First-principles data

r2SCAN+rVV10 predicts that the etch step (*N)2(*NH)SiF + HF(g) + H2O(g) → (*N)(*NH)SiF2 + *NH + H2O(g) (HF breaking the Si-N back bond (to *N), with H2O as the proton's relay) on Si3N4 (amorphous, surface NH2: 4.3 nm⁻², surface NH: 4.3 nm⁻²) (at the Si that starts bonded to F at 1.61, N at 1.70, N at 1.78 and N at 1.82 Å, whose 1.78 Å bond breaks, 1.16 nm² cell) (remark: this method missed its lab check on barriers; a lower path may exist; its edge-sharing tetrahedra may be unusually reactive; one patch of a glass that a learned potential made; one site of one small amorphous model; the surface is metastable, as it has a lower form) has an energy barrier from the adsorbed reactants to the transition state of 1.47 eV, a transition-state energy minus the sum of the isolated reactant energies of 0.05 eV and an activation energy of the reverse reaction starting from the adsorbed products of 1.91 eV.

r2SCAN+rVV10 gives the reaction CCTBA → Co2(CO)5(C6H10)* + CO (CCTBA = dicobalt hexacarbonyl tert-butylacetylene) on a-SiO2 (4.1 OH/nm²) (1.45 nm² cell) (remark: this method missed its lab check on barriers; a lower path may exist; one patch of a glass that a learned potential made; the saddle may be that of another motion; the slab has a lower form) an E_a from the adsorbed state of 1.90 eV and a transition-state level, with the zero of energy at the separated reactants of 0.79 eV.

HSE06-D3(BJ)//r2SCAN+rVV10 gives the reaction SiHCl3(g) → SiHCl2* + Cl* (dissociative adsorption) at two bonded surface atoms (bare Si and bare Si) on hydrogen-passivated silicon (110) surface outside the reaction site (1.25 nm² cell) (remark: r2SCAN+rVV10 missed its lab check on barriers) an activation barrier from the adsorbed state of 0.18 eV, a ΔE‡ measured from the infinitely separated reactants of -0.37 eV, a barrier for the reverse reaction of 2.22 eV and a ΔE‡_overall, largest rise from any state to a subsequent one of 0.18 eV.

rev-vdW-DF2 on r2SCAN+rVV10 geometries gives the reaction Si-N + H2O → Si-OH + H-N of one molecule with one Si-N bond in a-SiCN:H (21 at.% H, Si46N32C26H28) (mean over 3 typical bonds) (remark: barely checked against measurements; the glass is a bond-switching model; this glass's gap and easiest reactions may be those of defects; probably about 0.2 eV too low, to judge by coupled cluster on molecules; many such bonds gave no path; at some sites the attacked bond doesn't fully break; at some sites a higher saddle may lie on the way; at some sites it includes the molecule's move from another atom, where it may react more easily) an activation energy E_a from the lowest-energy pre-reaction state at the bond of 1.69 eV.

RPBE//r2SCAN+rVV10 predicts that the reaction SiH2Cl* + H* → SiH2* + HCl(g) (elimination from an adsorbed fragment; the group's Cl leaves with the other site's H, and its Si atom bonds to that site) at neighbouring atoms of two dimers in one row (Ge-SiH2Cl and Ge-H) on otherwise H-saturated Si(001)(2×1) (2.36 nm² cell) (remark: not checked against measurements) has an activation barrier from the start of the path of 2.50 eV and a reverse reaction barrier relative to the adsorbed product state of 0.91 eV.

r2SCAN+rVV10 gives the reaction MoCl5 → MoCl4* + Cl* (dissociative adsorption) on bare monoclinic HfO2(-111) (1.31 nm² cell) (remark: this method missed its lab check on barriers) an activation barrier from the adsorbed state of 0.30 eV, a ΔE‡ measured from the infinitely separated reactants of -3.28 eV and a barrier for the reverse reaction of 0.55 eV.

RPBE//r2SCAN+rVV10 gives the reaction O-H* + AlMe2(OiPr) → O-AlMe2* + iPrOH (first ligand exchange) on hydroxylated α-Al2O3(0001), with 15.3 bridging OH per nm² (1.37 nm² cell) (remark: r2SCAN+rVV10 missed its lab check on barriers) an E_a (from the adsorbed state) of 0.65 eV, an energy of the activated complex with the isolated reactants taken as zero of 0.07 eV, a reverse barrier height measured from the adsorbed product state of 0.39 eV and an overall energy barrier including desorption (largest rise from any state to a subsequent one) of 0.65 eV.

RPBE//r2SCAN+rVV10 gives the reaction Zr(NMe2)4 → C8H23N4Zr* + H* (by C-H scission, with the H going to the surface's N; Zr(NMe2)4 = tetrakis(dimethylamido)zirconium) on pristine TiN(100) (1.16 nm² cell) (remark: r2SCAN+rVV10 missed its lab check on barriers) an E_a from the adsorbed state of 1.47 eV and a transition-state level, with the zero of energy at the separated reactants of 2.05 eV.